Calculated properties

r2SCAN+rVV10 run on Ru(0001) (clean surface), RuO4 adsorbed on a full inhibitor layer of benzenethiol (bound by PhSH → C6H5S* + ½ H2; 1.9 per nm²), less one molecule per cell,, surface cell area 1.57 nm² finished: shortest distance from the molecule's O to the surface's Ru = 1.95 Å, height of the precursor's Ru above the undisturbed layer's top heavy atom = 0.6 Å, net Bader charge of the adsorbed molecule = -1.42 e